| Compound | System | Theory | Remark | ΔE of ligand uptake [eV] |
|---|---|---|---|---|
| five-coordinate site of GaF3(01-12) | reaction Ga* + F* + Al(CH3)3(g) → Ga(CH3)* + AlF(CH3)2(g) at a top Ga atom (originally bonded to 5 F), 2.01 nm² cell | HSE06-D3(BJ)//r²SCAN+rVV10 | not checked against measurements; a state may be metastable | -0.50 |